Compound	Symmetry	Case	Method	Remark	Result
Zn2WO4	C2/c, #15	W_i	r2SCAN with HSE06 band edges	further charges may be stable	number of unpaired electrons in the +3 charge state 1; number of unpaired electrons in the +2 charge state 0.00
AgCuGa2Se4	I-4, #82	V_Se	r2SCAN with HSE06 band edges	-	number of unpaired electrons in the +2 charge state 0.00; number of unpaired electrons in the 0 charge state 0.00; number of unpaired electrons in the -1 charge state 1
orthorhombic-I hafnium dioxide	Pbca, #61	V_Hf	r2SCAN with HSE06 band edges	-	number of unpaired electrons in the +3 charge state 1; number of unpaired electrons in the +1 charge state 1; number of unpaired electrons in the 0 charge state 0.00; number of unpaired electrons in the -1 charge state 1; number of unpaired electrons in the -2 charge state 0.00; number of unpaired electrons in the -3 charge state 1